DFT-r2SCAN predicts that amorphous In76Ga14Zn10 oxide (remark: a learned potential made the glass) has a dielectric constant κ (static) of 15.3.

r²SCAN with HSE06's shift gives a-La$_{0.64}$Hf$_{0.36}$O$_{1.68}$ (remark: a learned potential made the glass) a calculated optical band gap (Tauc) of 5.24 eV and a real part of the refractive index at 633 nm of 2.071.

a learned potential gives amorphous silicon tantalum oxynitride (Ta/(Si+Ta) = 0.31, N/(N+O) = 0.14) a specific mass of 3.915 g cm⁻³, a number density n of 66.34 atoms/nm³ and a coordination number averaged over all cations of 4.321.

DFT-r2SCAN gives a-Si$_{0.53}$Ge$_{0.21}$Al$_{0.16}$Ca$_{0.1}$O$_{1.82}$ (remark: a learned potential made the glass) a dielectric constant κ (static) of 5.50.

DFT-r2SCAN predicts that a-Hf$_{0.65}$Ta$_{0.2}$Al$_{0.15}$O$_{2.02}$ (remark: a learned potential made the glass) has a dielectric constant κ (static) of 17.7.

a learned potential gives amorphous silicon tantalum oxynitride (Ta/(Si+Ta) = 0.26, N/(N+O) = 0.31) a specific mass of 3.981 g cm⁻³, a number density n of 70.89 atoms/nm³ and a coordination number averaged over all cations of 4.26.

DFT-r2SCAN gives Fe$_{0.6}$Co$_{0.12}$B$_{0.28}$ metallic glass (remark: a learned potential made the glass) a gravimetric density of 7.355 g cm⁻³, an average coordination number of 12.1, an avg. bond length of 2.416 Å and an energy of formation ΔE$_f$ of -0.0244 eV/atom.

r²SCAN+rVV10 predicts that a-Ge$_{0.17}$As$_{0.08}$Te$_{0.75}$ (remark: a learned potential made the glass) has a gravimetric density of 5.411 g cm⁻³, an elastic modulus (E) of 19.6 GPa, an average coordination number of 2.49, an avg. bond length of 2.691 Å and an energy of formation ΔE$_f$ of 0.0832 eV/atom.

r²SCAN with HSE06's shift gives amorphous Ti32Hf28Lu28Y12 oxide (remark: a learned potential made the glass) a calculated optical band gap (Tauc) of 4.49 eV and a real part of the refractive index at 633 nm of 2.133.

r²SCAN with HSE06's shift gives a-Ta$_{0.79}$Si$_{0.12}$La$_{0.09}$O$_{2.35}$ (remark: a learned potential made the glass) a calculated optical band gap (Tauc) of 4.73 eV and a real part of the refractive index at 633 nm of 2.011.

DFT-r2SCAN gives amorphous Si73Al27 oxide (remark: a learned potential made the glass) a per-atom formation energy of -2.934 eV/atom.

r²SCAN with HSE06's shift predicts that amorphous Ge46Ga12As11Se31 (remark: a learned potential made the glass) has a real part of the refractive index at 1550 nm of 4.119.

r²SCAN+rVV10 gives a-Ti$_{0.52}$Ta$_{0.48}$O$_{2.24}$ (remark: a learned potential made the glass) a gravimetric density of 6.048 g cm⁻³, an elastic modulus (E) of 107 GPa, an average number of nearest neighbors per cation of 5.60, an avg. bond length of 1.949 Å and an energy of formation ΔE$_f$ of -3.15 eV/atom.

DFT-r2SCAN predicts that amorphous Hf64Ta19Sc12Ti5 oxide (remark: a learned potential made the glass) has a dielectric constant κ (static) of 18.7.

r²SCAN with HSE06's shift gives a-Si$_{0.5}$B$_{0.44}$Al$_{0.06}$O$_{1.75}$ (remark: a learned potential made the glass) a calculated optical band gap (Tauc) of 8.08 eV and a real part of the refractive index at 633 nm of 1.467.

r²SCAN+rVV10 predicts that a-Zn$_{0.51}$Si$_{0.2}$Sn$_{0.17}$Ga$_{0.12}$O$_{1.43}$ (remark: a learned potential made the glass) has a gravimetric density of 4.981 g cm⁻³, an elastic modulus (E) of 95.8 GPa, an average number of nearest neighbors per cation of 4.54, an avg. bond length of 1.930 Å and an energy of formation ΔE$_f$ of -2.00 eV/atom.